Computed values

When orthorhombic tridymite (silica) (No. 20) (-0.8% uniaxial strain along [100]) is calculated with HSE06+BSE, the binding energy of the lowest Q = 0 exciton is 1.323 eV and the n(589 nm) with excitonic effects is 1.531. In the lab, unstrained SiO2 (quartz, P3121) shows a refractive index of 1.547 (at 589 nm, mean over directions). In the lab, unstrained SiO2 (α-quartz, P3121) shows an exciton binding energy of 0.6 eV (single crystal, approximate, absorption edge minus first exciton peak).

We ran HSE06+BSE on O2RbSb (No. 15) and found that its binding energy of the lowest Q = 0 exciton is 0.768 eV.

When ordered Mg0.5Zn0.5Sc2O4 (No. 160) is calculated with HSE06+BSE, the binding energy of the lowest Q = 0 exciton is 0.658 eV, the spectral position of the lowest-energy bright exciton is 5.104 eV and the n(589 nm) with excitonic effects is 1.993.

When magnesium selenate (No. 82) is calculated with HSE06+BSE, the binding energy of the lowest Q = 0 exciton is 3.000 eV, the spectral position of the lowest-energy bright exciton is 4.690 eV and the n(589 nm) with excitonic effects is 1.534.